We ran r²SCAN+U on CsSr2NpO5 (space group Immm) and found that its calculated minimum direct energy gap is 1.96 eV and its calculated band gap in the presence of spin-orbit coupling is 1.70 eV.

When HfRu2Zn (space group P4/mmm) is calculated with DFT (r2SCAN), the N(EF) with SOC is 0.77 per eV per atom and the cohesive energy with SOC is 5.32 eV per atom.

We ran DFT (r2SCAN) on FeCo2Ga4 (space group I4/mmm) and found that its shear modulus is 79.5 GPa, its elastic modulus is 199 GPa, its Poisson's ratio (μ) is 0.25, its D_calc is 8.09 g/cm^3, its K is 133 GPa and its universal elastic anisotropy index is 0.56.

We ran r²SCAN+rVV10 on Mg2AuAlSe4 (space group I-42m) and found that its m* of holes parallel to the (001) plane is 2.0 m_0 and its hole effective mass along the c axis is 6.3 m_0.

When Y2IrAl4Ge2 (space group I4/mmm) is calculated with DFT (r2SCAN) (remark: metallic, and in good metals electrons carry most of the heat), the κe (Wiedemann–Franz, 300 K) is 27 W/(m K), the bulk modulus divided by modulus of rigidity is 1.52, the vl is 5.64 km s⁻¹, the transverse speed of sound is 3.34 km s⁻¹, the Debye-averaged speed of sound is 3.70 km s⁻¹, the Debye temperature is 411 K and the minimum lattice thermal conductivity is 0.96 W/(m K).

We ran r²SCAN+rVV10 on Cs4Cu6S5 (space group P31m) and found that its mean atoms-in-molecules (AIM) charge on Cs is 0.80 e, its mean atoms-in-molecules (AIM) charge on Cu is 0.28 e and its mean atoms-in-molecules (AIM) charge on S is -0.98 e.

We ran r²SCAN+rVV10 on AgCuSb2Se4 (space group C2) and found that its 44 component of the elastic stiffness tensor in Voigt notation is 14.4 GPa, its 55 component of the elastic stiffness tensor in Voigt notation is 19.6 GPa, its 66 component of the elastic stiffness tensor in Voigt notation is 24.1 GPa, its 15 component of the elastic stiffness tensor in Voigt notation is -3.2 GPa, its 25 component of the elastic stiffness tensor in Voigt notation is 1.0 GPa and its 35 component of the elastic stiffness tensor in Voigt notation is 4.2 GPa.

We ran r²SCAN+rVV10 shifted to the HSE06 gap on LiLaCl4 (space group I4_1/a) and found that its static index of refraction (electronic only) is 1.77, its high-frequency relative permittivity is 3.13, its refractive index at 589 nm is 1.79, its zero-frequency electronic birefringence Δn(0) is 0.020, its birefringence at a wavelength of 589 nm is 0.022 and its Abbe's number is 46.

When Fr2NaBiI6 (space group Fm-3m) is calculated with r²SCAN+rVV10, the average atomic basin volume of francium from Bader analysis is 49.2 Å3, the average atomic basin volume of sodium from Bader analysis is 9.4 Å3, the average atomic basin volume of bismuth from Bader analysis is 23.4 Å3 and the average atomic basin volume of iodine from Bader analysis is 54.0 Å3.

When Fe2NiPdN (space group P4/mmm) is calculated with DFT (r2SCAN), the normalized volume derivative of the magnetic moment, (V/M)(dM/dV) is 0.28 and the K is 205 GPa.

When SmErS2Br2 (space group Pmm2) is calculated with hybrid DFT (HSE06) (remark: 4f levels left out), the calculated minimum direct energy gap is 3.69 eV.

When ZrSnO4 (space group Cmmm) is calculated with r²SCAN+SOC, the VB spin splitting is 0.00 meV, the valence-band spin-splitting strength αv is 0.00 eV Å, the magnitude of the conduction-band spin splitting is 0.00 meV and the CB spin-splitting coefficient α is 0.00 eV Å.

We ran DFT (r2SCAN) on BaMg2GaSi (space group I4mm) and found that its Si 3p orbital occupancy per atom is 4.0 and its band center ε_3p − EF of occupied Si states is -2.11 eV.

When MnS (space group Amm2) is calculated with r²SCAN+SOC, the magnetic anisotropy constant K is 0.19 MJ/m³ and the MAE is 0.050 meV per magnetic atom.

We ran r²SCAN+rVV10 on Sr8Sb5Te (space group I-4) and found that its formation energy is -1.37 eV per atom.

When RbCuNb3Cl9 (space group P-1) is calculated with DFT (r2SCAN), the splitting of the top two valence bands is 0.01 eV.